Calculated properties

We ran r²SCAN on HSE06 geometries on the La-vacancy pair (LaZr–VO) in monoclinic zirconium dioxide (space group No. 14) (charge +2, spin 1/2, on the O site with 3 Zr at a mean 2.09 Å, about C1 symmetry, nucleus: Zr with 7 O at 2.04 to 2.62 Å, 2.62 Å from the atom with the most spin) (remark: the isotropic part lacks core polarization; in a test radical the isotropic part was over 25% off the all-electron value) and found that its ⁹¹Zr dipolar hyperfine term T (A∥ = a_iso + 2T) is -0.26 MHz.

We ran PBEsol on HSE06 geometries on Ti on Hf's site next to interstitial H in HfZrO4 (space group Pc) (polar orthorhombic phase, Hf and Zr in alternate (001) planes, charge 0, spin 1/2, about C1 symmetry, nucleus: Zr with 7 O at 2.04 to 2.26 Å, 3.33 Å from the atom with the most spin) (remark: hardly checked against measurements for such a metal; the isotropic part lacks core polarization) and found that its ⁹¹Zr dipolar hyperfine term T (A∥ = a_iso + 2T) is -0.10 MHz.